According to PBEsol on rescaled r²SCAN geometries, the substitutional Si-P pair (both on Cu sites) in cubic Cu (Fm-3m) (108-site cell, d_pair = 3.70 Å, site-to-site distance 3.57 Å, 4 host neighbors in common) (remark: the same calculation in r2SCAN missed its lab check on indium's pairs in Cu and Ag; may not be converged with the k-mesh) has a binding energy (positive for attraction) of -0.024 eV.